Computed values

Crystal & Symmetry & Case & Functional & Remark & Result \\
\hline
Ti6HfAl & P-6m2 & - & r2SCAN meta-GGA & - & volume 17.7 Å^3/atom \\
rubidium fluoride RbF$_{5}$ & I4$_{1}$/amd & - & HLE17 & doubtful & direction-averaged hole mass m$_{h}$ (harmonic mean) 0.592 mₑ \\
CuAg$_{3}$Cd$_{2}$Ge$_{2}$S$_{2}$Te$_{6}$ & P1 & at 2 GPa & GGA-PBEsol & - & volume 26.6 Å^3/atom \\
niobium zirconium indium carbide NbZrInC & P$\bar{3}$m1 & - & GGA-PBEsol & - & formation energy per atom -0.64 eV/atom \\
ZrTi2V6 & C2/m & on the lattice of ZrTi2Nb6 & HISS & - & theoretical bandgap 0.00 eV \\
rock-salt CsH & Fm$\bar{3}$m & - & r2SCAN+rVV10 & - & polycrystalline Poisson's ratio ν (Hill average) 0.237; speed of sound (longitudinal, polycrystalline) 2.364 km s⁻¹; polycrystalline shear wave velocity 1.389 km s⁻¹; θ$_{D}$^el 145.4 K \\
MgNiO2 & Pmmm & - & CAM-B3LYP & - & largest atomic spin magnetic moment 1.649 μB \\
CsCaSbCl6 & P312 & -0.5% biaxial strain in the (0001) plane & HSE06 hybrid DFT & - & absorption edge at α = 10 μm⁻¹ 4.492 eV; R at 589 nm 7.691 %; n(589 nm) 1.768; extinction coefficient κ (λ = 589 nm) 0.000; n(193 nm) 2.402; extinction coefficient κ (λ = 193 nm) 0.519 \\